Calculated properties

1. polar orthorhombic Hf₀.₅Zr₀.₅O₂(001) thin film (space group Pca2_1) with nickel (001) top and bottom electrodes shorted together, 6 cation planes, ordered alloy film, fcc Ni strained in-plane to the film, monodomain with abrupt interfaces, P from cubic fluorite, interface where P starts (points away from the electrode): r2SCAN+rVV10 (remark: not checked against measurements) areal density of contacts from the film's Zr to the electrode's Ni 11.4 per nm², shortest length of contacts from the film's Zr to the electrode's Ni 2.88 Å, mean length of contacts from the film's Zr to the electrode's Ni 3.23 Å